Calculated properties

InGaZnO$_4$ in a low-density amorphous state at 5.24 g/cm³, O atom (bonded to 2 In and 1 Ga at 1.84 to 2.25 Å), quenched, defect-free, sample ID 2 by r2SCAN (remark: such values missed their lab check; a learned potential made the glass) => oxygen-17 quadrupolar coupling C_Q 3.97 MHz, EFG asymmetry parameter η 0.20